Calculated properties

compound & space group & system & theory & remark & E_vac − E_CBM [eV] & measured \\
\hline
Ga5InSe3Te2S & - & nanosheet & revPBE & doubtful & 3.64 & - \\
SrMgO2 & Pnma & (001) surface, 5.4 Å film & DFT-PBEsol & - & 2.83 & - \\
(100) θ-aluminum oxide surface & - & 17.4 Å thick layer & DFT-PBEsol & - & 2.42 & Al2O3 (amorphous): electron affinity 3 eV \\
monoclinic HfSSe & P2/m & nanosheet, layer count 1 & HSE06@PBE & - & 4.75 & - \\